the first TS of the aqueous Si(OH)2F-GeH3 + HF reaction (Si-Ge bond breaking, cluster model of SiGe) (3 further explicit waters, etchant at 1 mol/L, associative path; at this point: Si-F forms and 2 H transfers) was studied in B3LYP-D4/C-PCM, where its Si-Ge distance (bond to the leaving group) equals 2.377 Å, its magnitude of the imaginary frequency equals 166 cm-1, its Si-F distance (forming bond) equals 2.271 Å and its angle between the forming bond and the bond to the leaving group equals 81 degrees.
the first intermediate in the aqueous cleavage of the Si-Ge bond of SiH(OH)2-GeH3 (a cluster model of SiGe) by NH2O⁻ (3 further explicit waters, etchant at 1 mol/L, associative path; at this point: adduct) was studied in B3LYP-D4/C-PCM, where its Si-Ge distance (bond to the leaving group) equals 2.426 Å.
the second intermediate in the aqueous cleavage of the Si-Ge bond of SiH-Ge at a corner of a ten-atom cage cut from silicon and capped with H, as on a (111) face, with Si elsewhere (a cluster model of SiGe) by HF2⁻ (3 further explicit waters, etchant at 1 mol/L, associative path; at this point: with the bond broken and a new group on the center) was studied in B3LYP-D4/C-PCM, where its Si-Ge distance (bond to the leaving group) equals 3.613 Å, its Si-F distance (new bond) equals 1.680 Å and its angle between the new bond and the bond to the leaving group equals 168 degrees.
the intermediate in the aqueous oxidation of the Si-Ge bond of SiH2(GeH3)-GeH3 (a cluster model of SiGe) by HO2⁻ (no further explicit waters, etchant at 1 mol/L, multistep oxidation; at this point: adduct) was studied in B3LYP-D4/C-PCM, where its Si-Ge distance (bond to the leaving group) equals 2.411 Å, its Si-O distance (new bond) equals 1.832 Å and its angle between the new bond and the bond to the leaving group equals 86 degrees.